zinc-blende ZnTe, defect pair of the hydrogen interstitial and a phosphorus-for-tellurium substitution (H_i–P_Te), charge 0, C3v symmetry, local vibrational mode: the highest of 7 found about its light atoms, mainly a stretch of P-H by DFT (r2SCAN) (remark: the defect has a further local mode, which wasn't calculated) → anharmonic fundamental wavenumber without mode coupling 2142 1/cm, ν_anh(0→2) 4210 1/cm, ν_anh(0→1) with D replacing H 1554 1/cm, anharmonic isotopic frequency ratio ν_H/ν_D 1.379, relative anharmonic correction to the harmonic frequency -4.0 %